LaTaN2S [P4mm]; DFT (r2SCAN); formation energy per atom -1.7 eV per atom
MgZn4S5 [R3m]; DFT (LDA) (remark: doubtful: it includes the strain energy of another functional's geometry); formation energy per atom -0.9 eV per atom
RbCrSe2 [R3m, no. 160]; DFT (LDA) (remark: doubtful: it includes the strain energy of another functional's geometry); formation energy per atom -0.6 eV per atom
CsKBiF6 [P3m1, no. 156]; SevenNet-0 (machine-learned potential); formation energy per atom -2.5 eV per atom
Cr4AlInB4 [C2/m]; OFR2; formation energy per atom -0.2 eV per atom
KLaO2 [P63/mmc]; r2SCAN+D3(BJ)-ATM; formation energy per atom -2.9 eV per atom
TaAu3Zn2 [P4/mmm, no. 123]; DFT (PBEsol); formation energy per atom -0.2 eV per atom
YCuRh2C [P4/mmm, no. 123]; DFT (r2SCAN); formation energy per atom -0.3 eV per atom
WTaAl6 [C2/m]; MS-B86bl (remark: doubtful: it includes the strain energy of another functional's geometry); formation energy per atom -0.2 eV per atom
TaTiAu8 [Cmmm, no. 65]; DFT (r2SCAN); formation energy per atom -0.1 eV per atom
IrRuSi2 [Pmn2_1, no. 31]; mBEEF (remark: doubtful: it includes the strain energy of another functional's geometry); formation energy per atom -0.6 eV per atom
Ba2LuPO6 [Fm-3m]; hybrid DFT (HSE06) (remark: doubtful: it includes the strain energy of another functional's geometry); formation energy per atom -2.8 eV per atom
Pb2TiNbO6 [P4/mmm, no. 123]; hybrid DFT (HSE06); formation energy per atom -2.2 eV per atom
SrCaS4 [P2/c, no. 13]; SCAN+rVV10; formation energy per atom -1.6 eV per atom
NiCuGaAl [F-43m]; DFT (PBEsol); formation energy per atom -0.3 eV per atom
Hf3NbGa2N2 [P3m1, no. 156]; DFT (r2SCAN); formation energy per atom -1.1 eV per atom
Ga4In2N4SbP [Cm, no. 8]; PET-OMat-S (machine-learned potential); formation energy per atom -0.1 eV per atom
Pb3S2Se [C2/c, no. 15]; TM (remark: doubtful: it includes the strain energy of another functional's geometry); formation energy per atom -0.6 eV per atom
copper(I) cyanide [P6mm, no. 183]; SevenNet-l3i5+D3(BJ) (machine-learned potential); formation energy per atom 0.4 eV per atom; vs experiment: CuCN (phase not stated): formation enthalpy 95.1 kJ/mol (298.15 K)
SrZn2GaGe [Imm2, no. 44]; r2SCAN-L (remark: doubtful: it includes the strain energy of another functional's geometry); formation energy per atom -0.4 eV per atom
FeCu2Ga4 [I4/mmm, no. 139]; DFT (PBEsol); formation energy per atom -0.1 eV per atom
ZnSiSb2 [I-42d, no. 122]; PET-MAD-S 1.6 (machine-learned potential); formation energy per atom 0.0 eV per atom
Nb4TaC2N3 [P-6m2, no. 187]; MACE-MPA-0 (machine-learned potential); formation energy per atom -0.7 eV per atom
Cd4MgTe5 [Imm2, no. 44]; DFT (PBEsol); formation energy per atom -0.5 eV per atom